Simulation summary

crystal	space group	system	method	remark	calculated direct gap E_g,dir [eV]
lead zirconium tin oxide (Pb2ZrSnO6)	Cm	+2.4% equibiaxial strain in (001)	PBEsol	-	2.481
TiSiO4 (titanium orthosilicate)	C2	in the SnSiO4 lattice	PBEsol0	-	6.426
H2CdO2	P-3m1	-1.6% equibiaxial strain in (0001)	GW (G0W0@PBE)	-	3.831
Na6SbAsO8	P23	-	HSE06	-	4.444
ordered InGa0.5Al0.5O3	Cm	-	HSE06@PBE	-	3.562
LuNbO4 (lutetium niobate)	P-4m2	-	GW (G0W0@PBE)	doubtful: the step to a band edge, which was taken from another method's bands, may not hold here	1.646
cadmium mercury zinc sulfide (Cd4HgZnS6)	Cm	at a pressure of 1 GPa	HSE06@PBE	-	1.716
potassium yttrium hafnium oxide (KYHf2O6)	Amm2	-	HSEsol	-	5.963
Ge2CO2	I-4m2	-1% equibiaxial strain in (001)	PBE+D3(BJ)	-	1.490
ordered Ge0.9Si0.1	R3m	-	HSE06	-	0.902
ordered W0.75Mo0.25O3	P4	+2% equibiaxial strain in (001), other strain components zero	PBEsol	-	0.150
Zn2As2O7 (zinc pyroarsenate)	C2/m	-	HSE03	-	3.731
BiSbTe3	Pmc21	-	r2SCAN+rVV10	-	0.552
GeSb2SeTe3	-	free-standing 2D crystal, uniaxial Δa/a_0 = -0.5%, with a the shortest lattice vector	HSE06	-	0.739
CdIn2Se2Te2	C2	ε_[100] = +3%, uniaxial	PBEsol+D3(BJ)	-	0.759
Sn2GeSeTe2	P-3m1	-	HSE06	-	0.267